Calculated properties

TlAlTe2 (I4/mcm, no. 140) was studied in r²SCAN+rVV10 shifted to the HSE06 gap, where its ordinary refractive index at 589 nm equals 3.79 and its refractive index along the c axis at 589 nm equals 3.71.
Within r²SCAN, ZrAu2Al2 (P4/nmm) is found to have a ⟨V_Bader⟩(Zr) of 16.6 Å³, a ⟨V_Bader⟩(Au) of 29.8 Å³ and a ⟨V_Bader⟩(Al) of 7.3 Å³.